Relaxed structures from a DFT study of N on O's site near the interface of Al2SiO5 on GaN(0001)

They can include metastable forms and reference structures, such as a clean host or a free molecule. Learned potentials proposed many of the starting structures, and made any amorphous part.

A periodic cell (Al60Ga150H8N151O151Si30, charge +1), relaxed in HSE06:
550
Lattice="11.037 11.47 0 -11.92 11.47 0 0.5053 -0.5656 23.5528" pbc="T T T"
N -8.335 12.4 0.038
N 3.141 12.401 0.044
N 0.47 1.67 0.07
N 2.704 3.968 0.088
N -3.403 5.555 0.086
N -1.19 7.848 0.073
N -4.238 8.606 0.056
N 7.24 8.614 0.063
N -10.484 10.142 0.051
N 0.995 10.142 0.052
N -2.099 10.874 0.085
N 9.38 10.879 0.083
N 0.025 13.137 0.065
N 2.252 15.437 0.096
N -3.851 17.028 0.079
N -1.64 19.321 0.07
Ga -3.464 12.197 0.497
Ga 8.016 12.203 0.497
Ga -6.537 12.969 0.494
Ga 4.94 12.969 0.503
Ga -4.349 15.206 0.548
Ga 3.197 19.008 0.548
Ga 1.428 5.303 0.635
Ga -1.604 6.01 0.626
Ga -4.784 6.827 0.635
Ga 3.635 7.542 0.57
Ga -5.625 9.837 0.571
Ga 5.852 9.843 0.58
Ga -8.663 10.564 0.607
Ga 2.81 10.569 0.618
Ga -1.239 14.475 0.648
Ga 7.131 15.205 0.553
Ga -7.408 15.99 0.586
Ga 4.067 15.989 0.585
Ga 0.975 16.772 0.635
Ga -2.049 17.481 0.622
Ga -5.216 18.306 0.649
Ga -0.793 3.008 0.654
Ga 0.593 8.332 0.662
Ga -2.539 9.084 0.734
Ga -11.811 11.386 0.727
Ga -0.336 11.385 0.728
Ga -9.675 13.669 0.699
Ga 1.797 13.669 0.703
Ga 0.145 19.806 0.66
Ga -2.978 20.562 0.735
N -3.884 3.74 2.521
N -7.865 7.564 2.539
N 3.613 7.565 2.547
N -5.633 9.885 2.534
N 5.843 9.885 2.539
N -3.454 12.162 2.479
N 8.023 12.162 2.481
N -6.525 12.919 2.475
N 4.951 12.918 2.483
N -4.326 15.212 2.512
N -0.794 2.982 2.599
N 1.427 5.299 2.584
N -1.655 6.042 2.579
N -4.759 6.812 2.589
N 0.561 8.335 2.594
N -2.534 9.103 2.647
N -8.724 10.621 2.564
N 2.753 10.622 2.571
N -11.828 11.382 2.642
N -0.351 11.383 2.644
N -9.63 13.667 2.62
N 1.844 13.665 2.626
N -1.237 14.451 2.591
N -7.41 15.972 2.551
N 4.066 15.969 2.556
N 0.981 16.768 2.584
N -2.097 17.512 2.575
N -5.199 18.284 2.594
N 0.119 19.805 2.59
N -2.975 20.576 2.647
Ga -2.573 2.469 3.182
Ga 2.75 4.001 3.2
Ga -0.337 4.769 3.22
Ga -3.437 5.525 3.187
Ga -6.536 6.288 3.177
Ga 4.943 6.288 3.181
Ga 1.879 7.063 3.244
Ga -1.207 7.819 3.239
Ga -4.326 8.595 3.212
Ga 7.155 8.6 3.215
Ga -7.401 9.342 3.183
Ga 4.077 9.345 3.19
Ga -10.479 10.117 3.242
Ga 0.997 10.118 3.246
Ga -2.135 10.903 3.234
Ga 9.345 10.905 3.233
Ga -5.208 11.662 3.175
Ga 6.27 11.663 3.178
Ga -8.277 12.399 3.201
Ga 3.199 12.401 3.209
Ga -3.014 13.939 3.177
Ga -6.09 14.7 3.165
Ga 5.388 14.699 3.17
Ga 2.305 15.471 3.201
Ga -0.78 16.236 3.218
Ga -3.876 16.994 3.188
Ga 1.439 18.534 3.238
Ga -1.647 19.29 3.233
Ga 0.525 1.704 3.256
Ga 0.078 13.176 3.261
N -2.563 2.459 5.141
N -3.436 5.522 5.144
N -6.537 6.288 5.135
N 4.939 6.288 5.132
N -7.411 9.351 5.146
N 4.066 9.351 5.149
N -5.203 11.655 5.138
N 6.272 11.653 5.139
N -3.003 13.934 5.132
N -6.093 14.699 5.12
N 5.386 14.696 5.131
N -3.875 16.992 5.142
N 0.533 1.697 5.2
N 2.74 3.99 5.155
N -0.34 4.759 5.165
N 1.862 7.062 5.185
N -1.217 7.83 5.183
N -4.328 8.594 5.164
N 7.152 8.598 5.162
N -10.497 10.122 5.188
N 0.979 10.123 5.191
N -2.126 10.898 5.181
N 9.355 10.896 5.179
N -8.294 12.403 5.159
N 3.185 12.403 5.167
N 0.084 13.171 5.207
N 2.296 15.46 5.159
N -0.78 16.223 5.162
N 1.422 18.532 5.183
N -1.654 19.303 5.175
Ga 0.088 -0.088 5.833
Ga 2.305 2.213 5.814
Ga -0.799 2.977 5.791
Ga -3.888 3.735 5.771
Ga 4.506 4.507 5.776
Ga 1.428 5.268 5.8
Ga -1.667 6.035 5.779
Ga -4.776 6.797 5.767
Ga 6.701 6.8 5.761
Ga -7.84 7.566 5.796
Ga 3.639 7.566 5.8
Ga 0.549 8.342 5.83
Ga -2.56 9.103 5.797
Ga 8.922 9.1 5.795
Ga -5.655 9.869 5.792
Ga 5.822 9.869 5.796
Ga -8.729 10.62 5.818
Ga 2.748 10.619 5.824
Ga -0.356 11.383 5.836
Ga -3.446 12.17 5.812
Ga 8.028 12.157 5.811
Ga -6.534 12.927 5.784
Ga 4.947 12.921 5.794
Ga 1.86 13.681 5.814
Ga -1.25 14.45 5.808
Ga -4.33 15.202 5.767
Ga 4.063 15.978 5.775
Ga 0.982 16.74 5.8
Ga -2.101 17.509 5.767
Ga 0.109 19.813 5.831
N -0.798 2.974 7.742
N -3.89 3.729 7.727
N 4.496 4.505 7.725
N 1.428 5.267 7.746
N -1.659 6.035 7.723
N -4.782 6.792 7.718
N 6.692 6.797 7.703
N -7.84 7.559 7.742
N 3.636 7.559 7.742
N 8.926 9.092 7.746
N 5.811 9.866 7.748
N -6.55 12.929 7.73
N 4.936 12.919 7.749
N -4.335 15.198 7.714
N 4.053 15.975 7.729
N 0.982 16.741 7.749
N -2.081 17.514 7.7
N 0.077 -0.096 7.798
N 2.292 2.208 7.783
N 0.556 8.356 7.78
N -2.559 9.1 7.75
N -5.662 9.869 7.75
N -8.743 10.615 7.783
N 2.735 10.613 7.787
N -0.369 11.379 7.801
N 8.029 12.148 7.77
N -3.44 12.176 7.77
N 1.846 13.674 7.783
N -1.256 14.45 7.768
N 0.119 19.828 7.785
Ga -3.438 5.529 8.312
Ga 7.147 8.576 8.343
Ga -3.864 17.002 8.267
Ga 0.512 1.697 8.393
Ga -2.557 2.469 8.377
Ga 2.752 4.005 8.407
Ga -0.335 4.757 8.358
Ga -6.541 6.276 8.398
Ga 4.937 6.273 8.395
Ga 1.879 7.053 8.384
Ga -1.217 7.824 8.357
Ga -4.332 8.574 8.351
Ga -7.425 9.326 8.417
Ga 4.056 9.321 8.43
Ga -2.148 10.878 8.427
Ga 9.339 10.861 8.425
Ga 6.254 11.641 8.391
Ga -5.22 11.668 8.354
Ga -8.295 12.395 8.404
Ga 3.181 12.392 8.408
Ga 0.061 13.172 8.398
Ga -3.022 13.967 8.435
Ga -6.105 14.716 8.377
Ga 5.37 14.711 8.366
Ga 2.3 15.472 8.391
Ga -0.784 16.236 8.37
Ga 1.44 18.525 8.385
Ga -1.655 19.29 8.368
Ga -10.499 10.138 8.471
Ga 0.976 10.138 8.465
N -3.419 5.536 10.243
N -3.818 17.033 10.151
N -2.549 2.481 10.341
N -0.322 4.75 10.311
N 1.882 7.047 10.31
N -1.189 7.811 10.293
N -4.344 8.556 10.291
N 7.14 8.569 10.274
N -5.237 11.686 10.29
N -6.117 14.713 10.315
N 5.36 14.72 10.316
N -0.768 16.233 10.328
N 1.452 18.52 10.319
N -1.614 19.285 10.31
N 0.485 1.69 10.36
N 2.748 4.006 10.379
N 4.942 6.25 10.353
N -7.429 9.295 10.376
N 4.044 9.291 10.379
N 9.297 10.85 10.407
N -2.198 10.877 10.408
N 6.238 11.648 10.35
N -8.308 12.387 10.37
N 3.172 12.389 10.374
N 0.035 13.171 10.367
N -3.032 14 10.438
N 2.286 15.469 10.361
N 4.492 17.719 10.36
N -10.512 10.171 10.491
N 0.957 10.172 10.48
Ga -1.658 6.037 10.846
Ga 6.74 6.772 10.806
Ga -5.65 9.865 10.85
Ga 2.268 2.21 10.884
Ga -3.896 3.782 10.857
Ga -4.769 6.77 10.894
Ga 0.571 8.316 10.923
Ga 5.82 9.824 10.949
Ga -6.547 12.946 10.924
Ga 4.93 12.93 10.945
Ga 1.824 13.674 10.888
Ga 0.982 16.769 10.95
Ga -2.115 17.515 10.876
Ga 0.139 19.79 10.938
Ga -0.795 3.003 10.972
Ga 1.43 5.296 10.958
Ga -2.578 9.024 10.984
Ga 8.895 9.007 10.994
Ga -0.454 11.409 11.031
Ga 11.028 11.404 11.046
Ga -3.519 12.2 10.988
Ga 7.989 12.176 10.957
Ga -1.245 14.487 10.991
Ga -4.377 15.366 10.982
Ga 4.044 15.967 11.037
Ga 4.535 4.504 11.085
Ga -7.845 7.514 11.104
Ga 3.632 7.506 11.105
Ga -8.677 10.601 11.103
Ga 2.795 10.592 11.096
H -2.462 8.693 12.477
O -4.961 17.661 12.544
H -2.966 20.1 12.487
O -5.479 10.213 12.605
O -3.937 3.813 12.71
O -1.711 5.671 12.695
O -4.638 6.429 12.694
O 0.929 8.178 12.727
O 5.919 9.717 12.725
N -4.885 16.094 12.664
O 0.569 19.658 12.745
O 2.175 2.092 12.752
O 7.836 12.505 12.828
O -6.602 13.127 12.827
O 4.981 13.267 12.813
O 1.769 13.559 12.756
O -2.088 17.225 12.756
O -0.425 3.148 12.887
O 1.154 5.431 12.859
O 3.513 7.036 12.858
O -8.176 10.507 12.88
O 3.308 10.575 12.863
O 10.594 11.839 12.904
O -0.861 11.852 12.899
O -3.688 12.38 12.898
O -0.824 14.643 12.896
O 3.71 15.624 12.913
O 0.77 16.924 12.857
O 3.154 18.556 12.893
O 4.127 4.147 12.951
Al 6.636 13.71 13.422
Al 0.558 1.769 13.52
Al -0.37 4.823 13.479
Al -3.304 5.408 13.496
Al 0.151 13.254 13.521
Al -0.756 16.32 13.482
Al 3.395 13.7 13.61
Al -8.141 13.764 13.609
Al -3.663 17.051 13.657
Al 2.15 6.598 13.787
Al -5.192 12.72 13.81
Al 1.739 18.121 13.777
Al -2.39 11.589 13.886
Al 9.006 11.644 13.888
O 8.103 10.068 14.045
Si -4.998 9.941 14.064
O -3.344 10.013 14.054
Si 0.567 8.8 14.161
Si 6.42 9.906 14.202
Si 0.144 20.284 14.166
Al -5.123 7.017 14.318
O 1.354 10.177 14.42
Si -8.615 10.84 14.371
Si 2.863 10.825 14.372
Si 3.842 16.219 14.441
O -1.399 20.349 14.42
Si 4.346 4.784 14.461
O -0.966 8.892 14.472
O -10.12 10.195 14.458
O -3.355 7.021 14.639
O -5.551 8.623 14.747
O -8.51 12.408 14.68
O 2.954 12.393 14.697
Al 8.883 8.67 14.848
O 5.129 17.04 14.846
O -3.779 18.515 14.766
O -2.714 4.478 14.872
Al -2.596 8.578 14.883
O -3.104 15.933 14.893
O 5.57 5.65 14.966
O 5.955 11.188 15.038
O -5.472 11.263 14.951
O -4.857 13.888 14.998
O 2.976 5.496 15.093
O 1.154 7.512 15.056
O 6.07 8.628 15.123
O 6.702 13.86 15.093
O 3.659 14.715 15.134
O 2.526 16.977 15.098
O 0.738 19.006 15.068
O 0.746 1.701 15.193
O 0.275 13.159 15.199
O -7.798 14.734 15.153
O -0.283 5.234 15.26
O -0.664 16.704 15.273
Al 6.496 7.015 15.493
O -2.281 12.184 15.463
O 9.243 12.209 15.464
O -7.863 10.329 15.812
O 3.555 10.285 15.815
Si -1.709 4.755 16.025
Si -2.076 16.193 16.029
Al 0.114 6.741 16.419
O -2.789 9.224 16.434
O 8.747 9.223 16.446
Al -0.278 18.219 16.427
Si -5.209 13.941 16.528
Al 1.104 0.838 16.579
Al -6.284 11.121 16.616
Al 5.19 11.087 16.591
Al 0.672 12.303 16.58
Si 6.261 13.904 16.585
Al 3.23 13.848 16.739
Al -8.266 13.87 16.733
O -1.367 3.361 16.842
O -6.562 12.985 16.791
O 4.901 12.977 16.823
O 1.785 3.484 16.949
Al 2.78 5.016 16.922
O -1.767 6.114 16.949
O -10.661 10.588 16.881
O 0.802 10.583 16.868
O -1.77 14.808 16.852
O -2.17 17.56 16.949
Al -2.391 12.842 17.003
Al 9.075 12.865 16.997
O 1.345 14.965 16.962
Al 2.365 16.493 16.961
O -5.294 15.387 17.174
O 6.176 15.352 17.231
O 6.69 6.837 17.344
O 2.281 12.449 17.327
O -9.193 12.457 17.313
O 1.479 6.155 17.397
O -0.276 8.141 17.391
Al -8.784 10.645 17.382
Al 2.69 10.633 17.378
O 1.063 17.641 17.423
O -0.71 19.613 17.395
O -4.116 13.114 17.491
O 7.368 13.089 17.543
O 3.901 6.637 17.631
Al 0.244 3.24 17.685
O 4.022 3.89 17.741
O -4.737 6.758 17.706
O -4.923 10.19 17.661
O 6.592 10.192 17.7
Al -0.175 14.694 17.716
O 3.583 15.337 17.745
O 3.48 18.066 17.689
Si -3.31 9.723 17.816
Si 8.178 9.717 17.817
O -0.156 1.388 17.873
O -0.586 12.848 17.884
Si 0.424 9.425 17.955
Si 0 20.891 17.963
Al -3.031 6.742 18.225
O -9.405 9.05 18.172
O 2.053 9.051 18.178
O -7.226 10.82 18.184
O 4.255 10.793 18.17
O -2.542 11.204 18.232
Al -3.405 18.196 18.176
O 8.953 11.173 18.261
Si 5.351 6.932 18.379
Al 2.409 7.31 18.418
Si -6.122 6.893 18.5
Al 2.011 18.785 18.453
Al 5.129 15.548 18.602
Al -6.332 15.554 18.56
O 8.359 8.394 18.777
O -3.07 8.466 18.816
O -0.154 4.108 19.128
O 5.137 8.33 19.116
O -0.61 15.585 19.138
O -6.45 8.319 19.205
Al -5.998 10.067 19.182
Al 5.503 10.089 19.176
O -0.22 10.19 19.185
O -3.103 16.779 19.23
O -0.641 21.66 19.192
O -2.621 5.327 19.272
Al -1.15 11.615 19.252
Al 10.342 11.615 19.255
O 5.581 5.662 19.374
Al -4.379 13.199 19.37
Al 7.109 13.203 19.4
O -2.758 14.02 19.433
O -2.306 2.559 19.469
O 4.966 17.063 19.542
O -5.729 14.28 19.603
O 5.761 14.282 19.648
Si -2.158 15.56 19.644
Si -1.694 4.1 19.658
O -4.804 11.533 19.943
O 2.087 6.948 20.023
O 6.649 11.543 19.963
O 1.633 18.435 20.054
O -0.779 0.906 20.898
O -1.229 12.378 20.894
O 5.347 10.002 21.05
O -6.122 10.018 21.054
O 1.423 2.574 21.326
O -1.324 3.825 21.284
O 2.339 4.727 21.316
O -2.077 7.307 21.311
O 8.032 9.851 21.338
O -10.177 11.098 21.314
O 1.307 11.097 21.311
O 7.226 13.442 21.343
O -4.266 13.456 21.318
O 0.974 14.048 21.319
O -1.803 15.292 21.272
O 1.882 16.206 21.322
O -2.533 18.79 21.303
O -5.125 7.505 21.358
O 6.342 7.524 21.383
O -8.549 9.042 21.378
O 2.924 9.018 21.381
O -3.435 9.847 21.351
O -7.316 14.058 21.399
O 4.167 14.103 21.42
Al -2.033 2.153 21.527
Al -5.805 5.881 21.513
O 0.324 6.042 21.485
Si 2.418 6.359 21.483
O 4.066 6.675 21.451
O 0.238 8.652 21.463
Si -4.721 10.79 21.47
Si 6.743 10.79 21.476
Al -2.487 13.616 21.528
Si -5.697 14.399 21.507
Si 5.8 14.408 21.519
O -5.291 15.954 21.461
O 6.254 15.951 21.504
O -0.167 17.5 21.471
Si 1.987 17.835 21.501
O 3.618 18.161 21.498
O -0.206 20.12 21.466
Al 0.479 4.239 21.607
Al 5.678 5.912 21.584
Al -6.866 8.45 21.568
Al 4.606 8.45 21.604
Al 0.019 15.714 21.595
Al -3.543 8.133 21.712
Al 7.929 8.146 21.724
Al 0.837 0.996 21.769
Al 3.057 3.203 21.799
Si -9.957 9.594 21.831
Si 1.523 9.593 21.833
Al 0.395 12.465 21.763
Al 2.607 14.686 21.805
Si -0.593 7.32 21.873
Si -1.047 18.792 21.869
H -2.936 5.005 22.621
H -1.587 10.227 22.622
H 9.895 10.234 22.62
H -7.887 11.834 22.573
H 3.591 11.835 22.579
H -3.374 16.483 22.614
N -4.744 11.132 23.242
N 6.728 11.126 23.248
N -2.009 1.939 23.426
N 2.334 6.531 23.365
N -2.458 13.406 23.421
N -5.606 14.168 23.405
N 5.875 14.163 23.42
N 1.876 18 23.37
N 0.219 4.178 23.531
N -6.005 5.721 23.535
N 5.479 5.733 23.55
N -6.847 8.747 23.511
N 4.627 8.748 23.526
N -0.234 15.646 23.523
